Task: estimate the hybrid DFT (HSE06) result for MoRu2Si [P4/mmm] (remark: doubtful: it includes the strain energy of another functional's geometry).
Answer: heat of formation -0.5 eV atom⁻¹

Q: What does DFT (LDA) give for SbTe2Se3 [Pm] (remark: doubtful: it includes the strain energy of another functional's geometry)?
A: The heat of formation is 0.0 eV atom⁻¹.

Task: estimate the DFT (PBEsol) result for Y2IrAuC [P4/mmm].
Answer: heat of formation -0.7 eV atom⁻¹

Q: What does DFT (PBEsol) give for Zn2Cd4Se3STe2 [C2]?
A: The heat of formation is -0.5 eV atom⁻¹.

Q: What does r2SCAN+D3(BJ) give for Sr2SeI2 [P-3m1]?
A: The heat of formation is -2.3 eV atom⁻¹.

Q: What does DFT (PBEsol) give for ordered Hg0.125Zn0.875Te [P3m1]?
A: The heat of formation is -0.4 eV atom⁻¹.

Task: estimate the DFT (LDA) result for Mg2NBr [R-3m].
Answer: heat of formation -1.5 eV atom⁻¹

Q: What does RPA@PBEsol give for FeRuRhGe [F-43m] (remark: doubtful: it includes the strain energy of another functional's geometry)?
A: The heat of formation is -0.3 eV atom⁻¹.

Q: What does hybrid DFT (HSE06) give for In3Ta [I4/mmm]?
A: The heat of formation is 0.2 eV atom⁻¹.

Task: estimate the WC result for Sn2PbHgS3Se [Pm] (remark: doubtful: it includes the strain energy of another functional's geometry).
Answer: heat of formation -0.4 eV atom⁻¹

Task: estimate the PET-MAD-S 1.6 (machine-learned potential) result for GaInSbP [P4/nmm].
Answer: heat of formation 0.0 eV atom⁻¹

Q: What does WC give for In2CaAs2 [R-3m]?
A: The heat of formation is -0.6 eV atom⁻¹.

Task: estimate the DFT (r2SCAN) result for GaZnLa [Ima2].
Answer: heat of formation -0.6 eV atom⁻¹

Q: What does DFT (r2SCAN) give for Rb3HCl2 [P-3m1]?
A: The heat of formation is -1.6 eV atom⁻¹.

Q: What does r2SCAN-L give for TiHf3CN3 [Pmm2]?
A: The heat of formation is -1.7 eV atom⁻¹.

Q: What does PET-MAD-S 1.6 (machine-learned potential) give for ordered Ba0.5Ca0.5F2 [Cmc21]?
A: The heat of formation is -4.2 eV atom⁻¹.

Task: estimate the PBEsol+D3(BJ) result for ordered Ga0.5Al0.5N [Pmn21].
Answer: heat of formation -1.1 eV atom⁻¹

Task: estimate the hybrid DFT (HSE06) result for AuAg2Pd6Lu3 [C2/m].
Answer: heat of formation -0.9 eV atom⁻¹

Task: estimate the BEEF-vdW result for Nb2Pd3O8 [P-1] (remark: doubtful: it includes the strain energy of another functional's geometry).
Answer: heat of formation -1.5 eV atom⁻¹

Task: estimate the DFT (LDA) result for TlMgAlI2Br4 [C2].
Answer: heat of formation -1.6 eV atom⁻¹

Q: What does DFT (r2SCAN) give for Nb3Ga2 [P4/mbm]?
A: The heat of formation is -0.5 eV atom⁻¹.

Task: estimate the hybrid DFT (HSE06) result for WV3N4 [Cmm2].
Answer: heat of formation -1.1 eV atom⁻¹

Task: estimate the DFT (PBEsol) result for AgBa2Sb [Fm-3m].
Answer: heat of formation -0.7 eV atom⁻¹

Q: What does MACE-MPA-0 (machine-learned potential) give for Y6InBiO2 [Fm-3m]?
A: The heat of formation is -1.5 eV atom⁻¹.

Q: What does MACE-MPA-0 (machine-learned potential) give for Zn2GeSiAs4 [I-4]?
A: The heat of formation is -0.2 eV atom⁻¹.

Task: estimate the DFT (PBEsol) result for L10 IrTa.
Answer: heat of formation -0.6 eV atom⁻¹

Q: What does hybrid DFT (HSE06) give for Zn4Cs2Rb2As3P [Cm]?
A: The heat of formation is -0.5 eV atom⁻¹.

Q: What does SevenNet-l3i5 (machine-learned potential) give for KB2BiO6 [R-3]?
A: The heat of formation is -1.8 eV atom⁻¹.

Q: What does DFT (PBEsol) give for NiPtMo2 [I4/mmm]?
A: The heat of formation is -0.2 eV atom⁻¹.

Task: estimate the r2SCAN+SOC result for V6CN5 [P-3m1].
Answer: heat of formation -1.1 eV atom⁻¹

Task: estimate the hybrid DFT (HSE06) result for Mo3Rh [P63/mmc] (remark: doubtful: it includes the strain energy of another functional's geometry).
Answer: heat of formation 0.2 eV atom⁻¹

Q: What does hybrid DFT (HSE06) give for chalcopyrite AgInSe2 [I-42d]?
A: The heat of formation is -0.6 eV atom⁻¹.
Experiment gives it a formation enthalpy of -241.8 kJ/mol.